DFT results

Crystal & Space group & Functional & Result \\
\hline
SrRaCl$_4$ & P4/mmm & HSE06 & calculated electronic band gap 6.33 eV \\
MoLaAsO & P4/nmm & r2SCAN & compression modulus 108 GPa \\
Y2MnSnO6 & R3 & r²SCAN+U & mean net atomic charge of Y from Bader analysis 2.24 e; mean net atomic charge of Mn from Bader analysis 1.52 e; mean net atomic charge of Sn from Bader analysis 2.50 e; mean net atomic charge of O from Bader analysis -1.42 e \\
SBr$_3$Cl & Pmn2$_1$ & r²SCAN+rVV10 & S 3p electron count per atom (filled states) 3.6; Br 4p electron count per atom (filled states) 5.1; bromine 4p band centre (filled states only, valence band top at zero) -1.88 eV; Cl 3p electron count per atom (filled states) 5.0; chlorine 3p band centre (filled states only, valence band top at zero) -3.29 eV \\